Simulation summary

| crystal | system | functional | remark | result |
|---|---|---|---|---|
| solution reaction H2O + Ti(OH)3(OTiF2(OH)) → TiF2(OH)2 + Ti(OH)4 (solvent: water) | undissociated molecules at 1 mol/L in pure water, no explicit solvent | r2SCAN-D4/SMD//B3LYP-D4 | checked against only a few measurements | reaction Gibbs energy Δ_rG at 25 °C 13.7 kJ mol⁻¹ |
| the aqueous reaction NH2OH + SiH(SiH3)2(OSiH3) → SiH(ONH2)(SiH3)(OSiH3) + SiH4 | undissociated molecules at 1 mol/L in pure water, no explicit solvent | ωB97M-V/SMD//B3LYP-D4 | checked against only a few measurements | reaction Gibbs energy Δ_rG at 25 °C -101.6 kJ mol⁻¹; reaction electronic energy -101.9 kJ mol⁻¹ |
| H2O + Ti(OH)3(OSiF3) → SiF3(OH) + Ti(OH)4 (in water) | undissociated molecules at 1 mol/L in pure water, no explicit solvent | ωB97M-V/C-PCM//B3LYP-D4 | checked against only a few measurements | reaction Gibbs energy Δ_rG at 25 °C 15.9 kJ mol⁻¹ |
| HOCl + SiH(OH)2(GeH3) → HCl + SiH(OH)2(OGeH3) (in water) | undissociated molecules at 1 mol/L in pure water, no explicit solvent | LC-ωPBE-D3(BJ)/SMD//B3LYP-D4 | checked against only a few measurements | reaction Gibbs energy Δ_rG at 25 °C -386.6 kJ mol⁻¹ |
| aqueous process that converts HCl + Ga(OH)2(NHGaCl2(H2O))(H2O) to Ga(OH)2(NH2)(H2O) + GaCl3(H2O) | undissociated molecules at 1 mol/L in pure water, no explicit solvent | r2SCAN-D4/SMD//B3LYP-D4 | checked against only a few measurements | reaction Gibbs energy Δ_rG at 25 °C -56.6 kJ mol⁻¹ |
| H3PO4 + Sn(OH)(OSnOH) → P(O)(OH)2(OSnOH) + Sn(OH)2 (in water) | undissociated molecules at 1 mol/L in pure water, no explicit solvent | r2SCAN-D4/SMD//B3LYP-D4 | checked against only a few measurements | reaction Gibbs energy Δ_rG at 25 °C -44.5 kJ mol⁻¹ |
| the aqueous reaction HF + Ge(OH)2(GeH3)(OGeH3) → GeH3(OH) + GeF(OH)2(GeH3) | undissociated molecules at 1 mol/L in pure water, no explicit solvent | LC-ωPBE-D3(BJ)/SMD//B3LYP-D4 | checked against only a few measurements; the continuum hydrates HF too weakly | reaction Gibbs energy Δ_rG at 25 °C -32.3 kJ mol⁻¹ |
| NH2OH + Ge(GeH3)4 → Ge(GeH3)3(ONH2) + GeH4 (in water) | undissociated molecules at 1 mol/L in pure water, no explicit solvent | LC-ωPBE-D3(BJ)/SMD//B3LYP-D4 | checked against only a few measurements | reaction Gibbs energy Δ_rG at 25 °C 34.6 kJ mol⁻¹ |
| the aqueous reaction HF + SiF3(CH2NH2) → CH3(NH2) + SiF4 | undissociated molecules at 1 mol/L in pure water, no explicit solvent | ωB97M-V/C-PCM//B3LYP-D4 | checked against only a few measurements | reaction Gibbs energy Δ_rG at 25 °C -115.6 kJ mol⁻¹ |
| Si(NH2)2(NHSiH3)2 + H2O2 → NH3 + Si(NH2)(OOH)(NHSiH3)2 (in water) | undissociated molecules at 1 mol/L in pure water, no explicit solvent | LC-ωPBE-D3(BJ)/SMD//B3LYP-D4 | checked against only a few measurements | reaction Gibbs energy Δ_rG at 25 °C -30.2 kJ mol⁻¹ |
| SiF3(SiF3) + H2O2 → SiF3(OSiF3) + H2O (in water) | undissociated molecules at 1 mol/L in pure water, no explicit solvent | PBE0-D3(BJ)/SMD//B3LYP-D4 | checked against only a few measurements | reaction Gibbs energy Δ_rG at 25 °C -561.0 kJ mol⁻¹ |
| solution reaction H2O + TiF3(OSi(OH)3) → Si(OH)4 + TiF3(OH) (solvent: water) | undissociated molecules at 1 mol/L in pure water, no explicit solvent | ωB97M-V/C-PCM//B3LYP-D4 | checked against only a few measurements | reaction Gibbs energy Δ_rG at 25 °C 0.6 kJ mol⁻¹ |
| the aqueous reaction HF + Si(OH)3(PH2) → SiF(OH)3 + PH3 | undissociated molecules at 1 mol/L in pure water, no explicit solvent | LC-ωPBE-D3(BJ)/SMD//B3LYP-D4 | checked against only a few measurements; the continuum hydrates HF too weakly | reaction Gibbs energy Δ_rG at 25 °C -121.5 kJ mol⁻¹ |
| aqueous reaction between Si(OH)3(OB(OH)2) and H2O2 yielding B(OH)3 plus Si(OH)3(OOH) | undissociated molecules at 1 mol/L in pure water, no explicit solvent | PBE0-D3(BJ)/SMD//B3LYP-D4 | checked against only a few measurements | reaction Gibbs energy Δ_rG at 25 °C 13.6 kJ mol⁻¹ |
| aqueous reaction H3PO4 + Zn(OH)(TeH)(H2O)2 → Zn(OH)(OP(O)(OH)2)(H2O)2 + TeH2 | undissociated molecules at 1 mol/L in pure water, no explicit solvent | ωB97M-V/C-PCM//B3LYP-D4 | checked against only a few measurements | reaction Gibbs energy Δ_rG at 25 °C 21.0 kJ mol⁻¹ |